When Heusler Rh2MnGe [Fm-3m] is calculated with HSEsol, the μ$_{spin}$(Rh) is 0.50 Bohr magnetons and the μ$_{spin}$(Mn) is 4.05 Bohr magnetons.

We ran LDA on Rh$_2$Si [Pnma] and found that its μ$_{spin}$(Rh) is 0.00 Bohr magnetons.